## MnHfSb$_{2}$ (P$\bar{3}$m1), (10$\bar{1}$0) surface, 3.4 Å thin film
BLYP results
density of electronic states g(E) within roughly 0.2 eV on either side of the Fermi level: 0.733 states/eV per atom
spin polarization near E$_{F}$: -3.40 %
highest spin moment of any atom: 3.602 μB

## 2H-NbS$_{2}$ (P6$_{3}$/mmc), La$_{Nb}$ defect, on 1 of 8 sublattice sites
rVV10 results
lattice parameter a: 3.475 angstrom
lattice parameter c: 11.96 angstrom
average nearest-neighbor distance at the 6-coordinate dopant site: 2.759 angstrom
change in average atomic volume: 5.705 %

## AgAuSb$_{2}$Te$_{2}$ (Cm)
PBEsol results
mean atomic volume: 26.3 Å³/atom

## Pb$_{4}$SnSTe$_{4}$ (Cm), (010) surface, 6.9 Å thin film
HSE03 results
IP: 4.46 eV

## In$_{5}$Al$_{2}$N$_{3}$As$_{4}$ (R3m), Mg$_{In}$ defect (site 5 of 5), on 1 of 15 sublattice sites
HSE06 results
density of electronic states g(E) within roughly 0.4 eV on either side of the Fermi level: 0.075 states/eV per atom

## SrIr$_{6}$SiAs$_{3}$ (P$\bar{6}$m2), neutral Vac$_{Ir}$ defect (10-fold site), 33-atom supercell, elemental reference states
PET-OMat-S (machine-learned potential) results
defect formation energy: 0.47 eV

## lakargiite (CaZrO$_{3}$)
HISS results
calculated largest eigenvalue gap in the neighborhood of the Fermi level: 6.599 eV
calculated HOMO-LUMO gap: 6.599 eV

## MgZn$_{5}$S$_{4}$Se$_{2}$ (P3m1)
RS-DDH results
calculated largest eigenvalue gap in the neighborhood of the Fermi level: 2.941 eV
calculated HOMO-LUMO gap: 2.941 eV

## WPd$_{7}$Pt (Imm2)
PET-OMAD-S (machine-learned potential) results
compression modulus: 219 GPa

## HMnCl3 (P-1)
SOGGA results
remark: not the ground state
highest spin moment of any atom: 4.437 μB

## Co$_{4}$NiSi$_{5}$ (P4/m), neutral Si$_{Co}$ defect, 30-atom supercell, elemental reference states
PET-OMat-S (machine-learned potential) results
defect formation energy: 2.95 eV

## TaSe$_{2}$, S$_{Se}$ defect in a sheet, on 1 of 24 sublattice sites
BEEF-vdW results
calculated HOMO-LUMO gap: 0.000 eV